Calculated properties

Ti-Cr-Ni-Al compound TiCrNiAl [F$\bar{4}$3m], +1.2% uniaxial deformation along [001] by HSE06 (remark: without LO-TO splitting) -> top optical phonon 318 cm⁻¹
K-Cd-Sn-Bi compound K$_{2}$CdSnBi$_{2}$ [P3m1] by r2SCAN (remark: without LO-TO splitting) -> top optical phonon 147 cm⁻¹
W-Pd compound WPd$_{4}$ [I4/m] by r2SCAN (remark: without LO-TO splitting) -> top optical phonon 222 cm⁻¹
NiCuTe (nickel copper telluride) [F$\bar{4}$3m], -3% biaxial strain in (001), no Poisson relaxation by r2SCAN (remark: without LO-TO splitting) -> top optical phonon 250 cm⁻¹
TaNbSiC$_{3}$ [P3m1], in the TaCrSiC$_{3}$ lattice by HSE06 (remark: without LO-TO splitting) -> top optical phonon 826 cm⁻¹
Al5P3As2 [I-4m2] by PET-OMat-S (machine-learned potential) (remark: without LO-TO splitting) -> top optical phonon 457 cm⁻¹
Ga$_{2}$Al$_{3}$P$_{2}$Sb$_{3}$ [R3m] by PET-MAD-S 1.6 (machine-learned potential) (remark: without LO-TO splitting) -> top optical phonon 386 cm⁻¹
BaTiF$_{6}$ (barium titanium fluoride) [R$\bar{3}$m], +2.4% uniaxial deformation along [11$\bar{2}$0] by r2SCAN+D3(BJ) (remark: without LO-TO splitting) -> top optical phonon 618 cm⁻¹